Calculations on monoclinic O5 V2 in No. 12 (temperature: 300) with r2SCAN+U yield a lattice thermal conductivity in its best direction at 300 K by the Boltzmann equation in r2SCAN+U of 3.05 W/(m K), a mean lattice thermal conductivity with one isotope of each element at 300 K by the Boltzmann equation in r2SCAN+U of 1.78 W/(m K), a share of the heat-carrying phonons' scattering that is by four-phonon collisions at 300 K by the Boltzmann equation in r2SCAN+U of 29.9 %, a free path beyond which half of the heat is carried at 300 K by the Boltzmann equation in r2SCAN+U of 2.7 nm, a lattice thermal conductivity along a at 300 K by the Boltzmann equation in r2SCAN+U of 1.10 W/(m K) and a lattice thermal conductivity along b at 300 K by the Boltzmann equation in r2SCAN+U of 3.05 W/(m K). As measured, O5 V2 (Pmmn) has a thermal conductivity of 4.4 W/(m K) (298 K). With r2SCAN+U, we obtain for monoclinic Cr2 O10 Ti1 V2 in No. 11 (temperature: 300) (remark: without scattering by spins) a lattice thermal conductivity in its best direction at 300 K by the Boltzmann equation in r2SCAN+U of 15.81 W/(m K), a mean lattice thermal conductivity with one isotope of each element at 300 K by the Boltzmann equation in r2SCAN+U of 13.34 W/(m K), a lattice thermal conductivity along a at 300 K by the Boltzmann equation in r2SCAN+U of 13.84 W/(m K), a lattice thermal conductivity along b at 300 K by the Boltzmann equation in r2SCAN+U of 15.81 W/(m K) and a lattice thermal conductivity along c at 300 K by the Boltzmann equation in r2SCAN+U of 10.04 W/(m K). With r2SCAN+U, we obtain for Mn2HfO6 in P-31m (temperature: 300) (remark: without scattering by spins) a lattice thermal conductivity in its best direction at 300 K by the Boltzmann equation in r2SCAN+U of 21.95 W/(m K), a mean lattice thermal conductivity with one isotope of each element at 300 K by the Boltzmann equation in r2SCAN+U of 21.03 W/(m K), a lattice thermal conductivity along a at 300 K by the Boltzmann equation in r2SCAN+U of 21.95 W/(m K), a lattice thermal conductivity along b at 300 K by the Boltzmann equation in r2SCAN+U of 21.95 W/(m K) and a lattice thermal conductivity along c at 300 K by the Boltzmann equation in r2SCAN+U of 18.71 W/(m K). With r2SCAN+U, we obtain for monoclinic Mg1 Ni2 O4 in No. 10 (temperature: 300) (remark: without scattering by spins) a lattice thermal conductivity in its best direction at 300 K by the Boltzmann equation in r2SCAN+U of 36.91 W/(m K), a mean lattice thermal conductivity with one isotope of each element at 300 K by the Boltzmann equation in r2SCAN+U of 25.18 W/(m K), a lattice thermal conductivity along a at 300 K by the Boltzmann equation in r2SCAN+U of 20.24 W/(m K), a lattice thermal conductivity along b at 300 K by the Boltzmann equation in r2SCAN+U of 36.91 W/(m K) and a lattice thermal conductivity along c at 300 K by the Boltzmann equation in r2SCAN+U of 16.12 W/(m K). Calculations on orthorhombic B2 O6 V3 in No. 58 (temperature: 300) with r2SCAN+U (remark: without scattering by spins) yield a lattice thermal conductivity in its best direction at 300 K by the Boltzmann equation in r2SCAN+U of 18.80 W/(m K), a mean lattice thermal conductivity with one isotope of each element at 300 K by the Boltzmann equation in r2SCAN+U of 16.99 W/(m K), a lattice thermal conductivity along a at 300 K by the Boltzmann equation in r2SCAN+U of 16.62 W/(m K), a lattice thermal conductivity along b at 300 K by the Boltzmann equation in r2SCAN+U of 18.80 W/(m K) and a lattice thermal conductivity along c at 300 K by the Boltzmann equation in r2SCAN+U of 15.14 W/(m K). With r2SCAN+U, we obtain for rhombohedral Be2 Co1 Cu1 O4 in No. 166 (temperature: 300) a lattice thermal conductivity in its best direction at 300 K by the Boltzmann equation in r2SCAN+U of 152.28 W/(m K), a mean lattice thermal conductivity with one isotope of each element at 300 K by the Boltzmann equation in r2SCAN+U of 126.80 W/(m K), a share of the heat-carrying phonons' scattering that is by four-phonon collisions at 300 K by the Boltzmann equation in r2SCAN+U of 6.3 %, a free path beyond which half of the heat is carried at 300 K by the Boltzmann equation in r2SCAN+U of 87.7 nm, a lattice thermal conductivity along a at 300 K by the Boltzmann equation in r2SCAN+U of 152.28 W/(m K) and a lattice thermal conductivity along b at 300 K by the Boltzmann equation in r2SCAN+U of 152.28 W/(m K). Calculations on hexagonal Mo3 O8 Zn2 in No. 186 (temperature: 300) with r2SCAN+U yield a lattice thermal conductivity in its best direction at 300 K by the Boltzmann equation in r2SCAN+U of 11.34 W/(m K), a mean lattice thermal conductivity with one isotope of each element at 300 K by the Boltzmann equation in r2SCAN+U of 10.16 W/(m K), a share of the heat-carrying phonons' scattering that is by four-phonon collisions at 300 K by the Boltzmann equation in r2SCAN+U of 5.0 %, a free path beyond which half of the heat is carried at 300 K by the Boltzmann equation in r2SCAN+U of 72.0 nm, a lattice thermal conductivity along a at 300 K by the Boltzmann equation in r2SCAN+U of 11.34 W/(m K) and a lattice thermal conductivity along b at 300 K by the Boltzmann equation in r2SCAN+U of 11.34 W/(m K). With r2SCAN+U, we obtain for monoclinic Ag1 Cu3 Na2 O6 in No. 12 (temperature: 300) a lattice thermal conductivity in its best direction at 300 K by the Boltzmann equation in r2SCAN+U of 25.30 W/(m K), a mean lattice thermal conductivity with one isotope of each element at 300 K by the Boltzmann equation in r2SCAN+U of 10.12 W/(m K), a share of the heat-carrying phonons' scattering that is by four-phonon collisions at 300 K by the Boltzmann equation in r2SCAN+U of 16.0 %, a free path beyond which half of the heat is carried at 300 K by the Boltzmann equation in r2SCAN+U of 13.8 nm, a lattice thermal conductivity along a at 300 K by the Boltzmann equation in r2SCAN+U of 2.41 W/(m K) and a lattice thermal conductivity along b at 300 K by the Boltzmann equation in r2SCAN+U of 25.30 W/(m K). Calculations on monoclinic Bi1 Gd1 O7 Ti2 in No. 4 (temperature: 300) with r2SCAN+U (remark: without scattering by spins) yield a lattice thermal conductivity in its best direction at 300 K by the Boltzmann equation in r2SCAN+U of 2.10 W/(m K), a mean lattice thermal conductivity with one isotope of each element at 300 K by the Boltzmann equation in r2SCAN+U of 1.61 W/(m K), a lattice thermal conductivity along a at 300 K by the Boltzmann equation in r2SCAN+U of 2.10 W/(m K), a lattice thermal conductivity along b at 300 K by the Boltzmann equation in r2SCAN+U of 1.54 W/(m K) and a lattice thermal conductivity along c at 300 K by the Boltzmann equation in r2SCAN+U of 1.20 W/(m K). With r2SCAN+U, we obtain for rhombohedral Al1 B2 Cr1 O6 in No. 148 (temperature: 300) (remark: without scattering by spins) a lattice thermal conductivity in its best direction at 300 K by the Boltzmann equation in r2SCAN+U of 43.10 W/(m K), a mean lattice thermal conductivity with one isotope of each element at 300 K by the Boltzmann equation in r2SCAN+U of 41.84 W/(m K), a lattice thermal conductivity along a at 300 K by the Boltzmann equation in r2SCAN+U of 43.10 W/(m K), a lattice thermal conductivity along b at 300 K by the Boltzmann equation in r2SCAN+U of 43.10 W/(m K) and a lattice thermal conductivity along c at 300 K by the Boltzmann equation in r2SCAN+U of 37.09 W/(m K). With r2SCAN+U, we obtain for CoAuO2 in R-3m (temperature: 300) a lattice thermal conductivity in its best direction at 300 K by the Boltzmann equation in r2SCAN+U of 86.03 W/(m K), a mean lattice thermal conductivity with one isotope of each element at 300 K by the Boltzmann equation in r2SCAN+U of 72.91 W/(m K), a share of the heat-carrying phonons' scattering that is by four-phonon collisions at 300 K by the Boltzmann equation in r2SCAN+U of 9.6 %, a free path beyond which half of the heat is carried at 300 K by the Boltzmann equation in r2SCAN+U of 99.8 nm, a lattice thermal conductivity along a at 300 K by the Boltzmann equation in r2SCAN+U of 86.03 W/(m K) and a lattice thermal conductivity along b at 300 K by the Boltzmann equation in r2SCAN+U of 86.03 W/(m K). Calculations on bunsenite (NiO) (temperature: 300) with r2SCAN+U (remark: without scattering by spins) yield a lattice thermal conductivity in its best direction at 300 K by the Boltzmann equation in r2SCAN+U of 41.89 W/(m K), a mean lattice thermal conductivity with one isotope of each element at 300 K by the Boltzmann equation in r2SCAN+U of 43.57 W/(m K), a lattice thermal conductivity along a at 300 K by the Boltzmann equation in r2SCAN+U of 41.89 W/(m K), a lattice thermal conductivity along b at 300 K by the Boltzmann equation in r2SCAN+U of 41.89 W/(m K) and a lattice thermal conductivity along c at 300 K by the Boltzmann equation in r2SCAN+U of 41.89 W/(m K). In the lab, it shows a thermal conductivity of 0.4 W/(cm K) (273 K) and a thermal conductivity of 45 W/(m K) (298 K). Calculations on cubic O4 Si1 V2 in No. 227 (temperature: 300) with r2SCAN+U (remark: without scattering by spins) yield a lattice thermal conductivity in its best direction at 300 K by the Boltzmann equation in r2SCAN+U of 35.87 W/(m K), a mean lattice thermal conductivity with one isotope of each element at 300 K by the Boltzmann equation in r2SCAN+U of 35.94 W/(m K), a lattice thermal conductivity along a at 300 K by the Boltzmann equation in r2SCAN+U of 35.87 W/(m K), a lattice thermal conductivity along b at 300 K by the Boltzmann equation in r2SCAN+U of 35.87 W/(m K) and a lattice thermal conductivity along c at 300 K by the Boltzmann equation in r2SCAN+U of 35.87 W/(m K). Calculations on tetragonal O4 Pt1 Ti1 in No. 109 (temperature: 300) with r2SCAN+U yield a lattice thermal conductivity in its best direction at 300 K by the Boltzmann equation in r2SCAN+U of 21.03 W/(m K), a mean lattice thermal conductivity with one isotope of each element at 300 K by the Boltzmann equation in r2SCAN+U of 18.24 W/(m K), a share of the heat-carrying phonons' scattering that is by four-phonon collisions at 300 K by the Boltzmann equation in r2SCAN+U of 5.1 %, a free path beyond which half of the heat is carried at 300 K by the Boltzmann equation in r2SCAN+U of 73.0 nm, a lattice thermal conductivity along a at 300 K by the Boltzmann equation in r2SCAN+U of 16.72 W/(m K) and a lattice thermal conductivity along b at 300 K by the Boltzmann equation in r2SCAN+U of 16.72 W/(m K). With r2SCAN+U, we obtain for hexagonal Cu3 Ga1 In2 O6 in No. 193 (temperature: 300, grain: 50) a lattice thermal conductivity in its best direction at 300 K by the Boltzmann equation in r2SCAN+U of 17.16 W/(m K), a mean lattice thermal conductivity with one isotope of each element at 300 K by the Boltzmann equation in r2SCAN+U of 17.10 W/(m K), a share of the heat-carrying phonons' scattering that is by four-phonon collisions at 300 K by the Boltzmann equation in r2SCAN+U of 15.6 %, a free path beyond which half of the heat is carried at 300 K by the Boltzmann equation in r2SCAN+U of 157.5 nm, a lattice thermal conductivity along a at 300 K by the Boltzmann equation in r2SCAN+U of 17.16 W/(m K) and a lattice thermal conductivity along b at 300 K by the Boltzmann equation in r2SCAN+U of 17.16 W/(m K). With r2SCAN+U, we obtain for rhombohedral O6 Ta1 V3 in No. 146 (temperature: 300) (remark: without scattering by spins) a lattice thermal conductivity in its best direction at 300 K by the Boltzmann equation in r2SCAN+U of 15.28 W/(m K), a mean lattice thermal conductivity with one isotope of each element at 300 K by the Boltzmann equation in r2SCAN+U of 14.31 W/(m K), a lattice thermal conductivity along a at 300 K by the Boltzmann equation in r2SCAN+U of 13.82 W/(m K), a lattice thermal conductivity along b at 300 K by the Boltzmann equation in r2SCAN+U of 13.82 W/(m K) and a lattice thermal conductivity along c at 300 K by the Boltzmann equation in r2SCAN+U of 15.28 W/(m K).